Formula; Symmetry; System; Theory; Remark; Result
Al₃Ni₂Ta(110) surface; P4/mmm; 8.1 Å film; HISS+SOC; -; DOS near E_F (about ±0.2 eV) 0.439 states/eV per atom
AlPt₂Y(112̄0) surface; R3̄m; 4.3 Å film; r2SCAN+D3(BJ)+SOC; doubtful; DOS near E_F (about ±0.2 eV) 0.323 states/eV per atom
HfPd2In; P4/mmm; (110) surface, 9.5 Å film; DFT-HSE06; -; DOS near E_F (about ±0.2 eV) 0.424 states/eV per atom
Sc₅C(112̄0) surface; R3̄m; 4.9 Å film; r2SCAN+D3(BJ); -; DOS near E_F (about ±0.2 eV) 1.537 states/eV per atom
AlPtBa₂(112̄0) surface; R3m; 4.4 Å film; DFT-PBEsol; doubtful; DOS near E_F (about ±0.2 eV) 0.612 states/eV per atom
CoSeS; P3m1; nanosheet, 2 layers; TM; -; DOS near E_F (about ±0.2 eV) 0.632 states/eV per atom
IrRuZrSc; F4̄3m; -; DFT-HSE06; -; DOS near E_F (about ±0.2 eV) 0.172 states/eV per atom
Nb₈TaTi₂; -; slab cut parallel to the (001) plane, about 12 Å thick (on the ordered crystal's own axes); DFT-r2SCAN; -; DOS near E_F (about ±0.2 eV) 1.402 states/eV per atom
Ga₄PdPtSc₂; Amm2; -; DFT-r2SCAN; -; DOS near E_F (about ±0.2 eV) 0.361 states/eV per atom
ScY₄As₅; I4/m; -; DFT-PBEsol; -; "DOS near E_F (about ±0.2 eV) 0.128 states/eV per atom; arithmetic mean of the Voigt and Reuss shear moduli 54.30 GPa; aggregate Young's modulus Y (VRH) 134.1 GPa; stiffness matrix element C11 184.5 GPa; stiffness matrix element C12 43.28 GPa; stiffness matrix element C13 25.65 GPa"
Rh2Pt3; I4/mmm; (110) surface, 5.8 Å film; DFT-PBEsol; -; DOS near E_F (about ±0.2 eV) 1.870 states/eV per atom
UB12; Fm-3m; (001) surface, 11.1 Å film; MS-PBEl; -; DOS near E_F (about ±0.2 eV) 0.387 states/eV per atom